According to hybrid DFT (HSE06), the N_O-C_O complex in m-zirconia (charge 0, spin 1/2, on the O site with 4 Zr at a mean 2.21 Å and the O site with 3 Zr at a mean 2.09 Å, about C1 symmetry, nucleus: Zr with 5 O at 2.05 to 2.20 Å, 1 N at 2.11 Å and 1 C at 2.17 Å, 2.11 Å from the atom with the most spin) (remark: this charge is never the stable one; the isotropic part is numerically unsure by about 3 MHz; the isotropic part lacks core polarization) has a ⁹¹Zr isotropic hyperfine coupling constant of 9.03 MHz.